r2SCAN gives Cl solute at the Σ9(221)[11̄0] STGB in bcc W (substituting for W 1.3 Å from the boundary plane, one solute atom per 0.90 nm²) (remark: this method missed its lab check; the solute relaxes over 1 Å off that site) a segregation energy relative to a substitutional site in bulk W (negative = favorable segregation) of -3.01 eV.